* hydroxylated wurtzite ZnO(0001), with 5.6 bridging OH per nm², surface Zn atom (bonded to 4 O; 1.3 Å below the adsorbate-free surface's top heavy atom; one of 3 alike) beside intact adsorbed Hf(NMe2)4, coverage 0.92 per nm²: r2SCAN ΔSCF on r2SCAN+rVV10 geometries (remark: its lab check passed, but had no case like this; the slab has an unscreened polarization field; the slab's own field lowers the top's lines by roughly 0.2 eV against the substrate's; a bond of the surface opens) Zn 2p3/2 BE shift from the substrate line (initial-state part only) 0.30 eV